First-principles data

formula & case & theory & remark & thermodynamic transition level ε(0/-2) relative to the valence band maximum of amorphous ZrO2 [eV] \\
\hline
O interstitial near the amorphous ZrO2/amorphous Al2O3 interface & 5.3 Å into the amorphous ZrO2 from interface 1, bonded to 3 Zr at charge +2, bonded to 3 Zr at charge -2 & TASK & one site in one model; not converged with the cell's size; its depth differs with its charge; the same calculation in HSE06 missed its lab check & 1.17 \\